Simulation summary

Formula; System; Theory; Remark; Core-level C 1s binding-energy shift (relative to C bonded to O and 3 C in gaseous tBuOH) [eV]; Initial-state part of the C 1s shift (relative to C bonded to O and 3 C in gaseous tBuOH) [eV]; Final-state (screening) part of the C 1s shift (relative to C bonded to O and 3 C in gaseous tBuOH) [eV]
silanol-terminated SiO2 (α-cristobalite, (101) face) with 4.9 single ≡Si–OH sites per nm²; "C atom (in C4H9Cl2HfO; bonded to O and 3 C) of the adsorbed product of the step O-HfCl3* + tBuOH → O-HfCl2(OtBu)* + HCl (earlier: HfCl4 binds at O-H and loses Cl as HCl), adsorbate coverage of 0.61 per nm²"; r2SCAN ΔSCF on r2SCAN+rVV10 geometries; "not checked against measurements; the product may have lower forms"; -0.16; 0.74; -0.90